Task: estimate the DFT (PBE) result for ZrTi2 [P6/mmm, no. 191].
Answer: DOS near EF (about ±0.4 eV) 1.117 states/eV per atom

Task: estimate the DFT (PBEsol) result for Hf substituting for Ti (next to 4 Mo and 6 Si) in NbMoTi2Si4 [Pmm2] (1 in 8).
Answer: DOS near EF (about ±0.4 eV) 0.530 states/eV per atom

Q: What does DFT-LDA give for NiCuAl4 [P3m1, no. 156]?
A: The DOS near EF (about ±0.4 eV) is 0.378 states/eV per atom.

Q: What does DFT (PBE) give for Ti2V2SiGe3 [Fmm2, no. 42]?
A: The DOS near EF (about ±0.4 eV) is 0.685 states/eV per atom.

Task: estimate the DFT (PBE) result for AlGa3As4 [Pm-3m, no. 221].
Answer: DOS near EF (about ±0.4 eV) 0.474 states/eV per atom

Task: estimate the r²SCAN+D3(BJ) result for NbSnS4 [P-3m1, no. 164].
Answer: DOS near EF (about ±0.4 eV) 0.314 states/eV per atom

Q: What does DFT (PBEsol) give for BaNb3O6 [Cm]?
A: The DOS near EF (about ±0.4 eV) is 0.410 states/eV per atom.

Task: estimate the r2SCAN meta-GGA result for TiMoN [I-4m2, no. 119] (under +0.8% of biaxial strain in the (001) plane).
Answer: DOS near EF (about ±0.4 eV) 0.544 states/eV per atom

Task: estimate the rev-vdW-DF2 result for P incorporated on the Se sublattice (P_{Se}) in 1T-tantalum(IV) selenide (under -3% of biaxial strain in the (0001) plane, 25% P).
Answer: DOS near EF (about ±0.4 eV) 0.443 states/eV per atom

Task: estimate the LAK result for rock-salt yttrium monoantimonide [Fm-3m, no. 225].
Answer: DOS near EF (about ±0.4 eV) 0.119 states/eV per atom

Q: What does DFT (PBEsol) give for the neutral N vacancy (V_{N}) (next to 4 Hf and 2 Zr) in ZrHfN2 [P4/mmm, no. 123] (32-atom cell)?
A: The DOS near EF (about ±0.4 eV) is 0.334 states/eV per atom.

Task: estimate the DFT (PBEsol) result for Ni incorporated on the Fe sublattice (Ni_{Fe}) in B2 FeCo [Pm-3m, no. 221] (1 in 16).
Answer: DOS near EF (about ±0.4 eV) 0.761 states/eV per atom, spin polarization near EF -54.77 %, total magnetization of the cell 68.48 μB and maximum site-projected spin moment 2.720 μB

Task: estimate the PBE+D3(BJ) result for In incorporated on the Ta sublattice (In_{Ta}) in TaMoS3Se [P3m1, no. 156] (1 in 4).
Answer: DOS near EF (about ±0.4 eV) 0.243 states/eV per atom

Task: estimate the rVV10 result for a neutral Nb vacancy in VNbCN [P3m1] (under -1.5% of biaxial strain in the (0001) plane, 36-atom cell).
Answer: DOS near EF (about ±0.4 eV) 0.444 states/eV per atom

Task: estimate the AM05 result for a neutral Ti vacancy (next to 3 C and 3 N) in Ti2CN [R-3m] (32-atom cell).
Answer: DOS near EF (about ±0.4 eV) 0.262 states/eV per atom

Task: estimate the DFT (PBE) result for Ta3NbC4 [Pm-3m, no. 221].
Answer: DOS near EF (about ±0.4 eV) 0.331 states/eV per atom

Task: estimate the RPBE result for W3MoSi8 [Pmmm, no. 47].
Answer: DOS near EF (about ±0.4 eV) 0.134 states/eV per atom

Task: estimate the DFT (PBE) result for Ga7AsSb6 [R3m, no. 160].
Answer: DOS near EF (about ±0.4 eV) 0.049 states/eV per atom

Task: estimate the DFT (PBEsol) result for the neutral In vacancy (V_{In}) in InBP2 [R3m, no. 160] (28-atom cell).
Answer: DOS near EF (about ±0.4 eV) 0.173 states/eV per atom

Q: What does DFT (PBEsol) give for GeSiCSn [P63mc]?
A: The DOS near EF (about ±0.4 eV) is 0.093 states/eV per atom.

Q: What does rev-vdW-DF2 give for tetragonal LaC2 [I4/mmm]?
A: The DOS near EF (about ±0.4 eV) is 0.339 states/eV per atom.

Task: estimate the DFT (PBEsol) result for the neutral La vacancy (V_{La}) in CaCu5-type lanthanum pentanickel [P6/mmm, no. 191] (36-atom cell).
Answer: DOS near EF (about ±0.4 eV) 1.216 states/eV per atom, spin polarization near EF -37.37 % and maximum site-projected spin moment 0.482 μB

Q: What does DFT (PBE) give for In incorporated on the Si sublattice (In_{Si}) (8-fold site) in ZrCuSi2 [P4/nmm, no. 129] (1 in 16)?
A: The DOS near EF (about ±0.4 eV) is 0.369 states/eV per atom.

Q: What does DFT (PBEsol) give for a neutral Sb vacancy in BaCd2Sb2 [P-3m1] (30-atom cell)?
A: The DOS near EF (about ±0.4 eV) is 0.129 states/eV per atom.

Task: estimate the DFT (PBEsol) result for Ba5Ge3 [P4/ncc, no. 130] (remark: doubtful: the average over energy may be far from the value at the Fermi level itself, and can even change the other way).
Answer: DOS near EF (about ±0.4 eV) 0.628 states/eV per atom

Q: What does DFT (PBE) give for a neutral Ag-on-Cd antisite defect (Ag_{Cd}) in CsCl-type AgCd (32-atom cell)?
A: The DOS near EF (about ±0.4 eV) is 0.246 states/eV per atom.

Q: What does vdW-DF give for monostrontium ruthenate (SrRuO3) [Cmcm, no. 63]?
A: The DOS near EF (about ±0.4 eV) is 0.647 states/eV per atom.

Q: What does DFT (PBEsol) give for a neutral Br-on-P antisite defect (Br_{P}) in RbTiPBr2 [P-6m2, no. 187] (35-atom cell)?
A: The DOS near EF (about ±0.4 eV) is 0.261 states/eV per atom.

Q: What does r2SCAN meta-GGA give for Sn incorporated on the Mn sublattice (Sn_{Mn}) in pyrolusite (manganese(IV) oxide) (1 in 8)?
A: The DOS near EF (about ±0.4 eV) is 0.024 states/eV per atom, the spin polarization near EF is 14.37 %, the total magnetization of the cell is 3 μB and the maximum site-projected spin moment is 2.445 μB.

Q: What does optB88-vdW give for Hf2S2TeSe [P3m1, no. 156] (remark: doubtful)?
A: The DOS near EF (about ±0.4 eV) is 0.147 states/eV per atom.

Q: What does r²SCAN+rVV10 give for MnNiP [P-62m]?
A: The DOS near EF (about ±0.4 eV) is 0.558 states/eV per atom, the spin polarization near EF is -22.97 % and the maximum site-projected spin moment is 2.794 μB.

Q: What does r2SCAN meta-GGA give for Pb incorporated on the Al sublattice (Pb_{Al}) in Mo3AlC2 MAX phase (25% Pb)?
A: The DOS near EF (about ±0.4 eV) is 0.668 states/eV per atom.